Within DFT (r2SCAN), Zn3As2O6 (space group Pbam) is found to have a computed band gap of 3.90 eV.

Within DFT (r2SCAN), Ta4W3C6 (space group R3) is found to have a computed band gap of 0.00 eV.

TaVO5 (space group Pnma) was studied in hybrid DFT (HSE06), where its computed band gap equals 3.56 eV.

Within r2SCAN+rVV10, SrBi2O4 (space group P42/mbc) is found to have a computed band gap of 2.96 eV.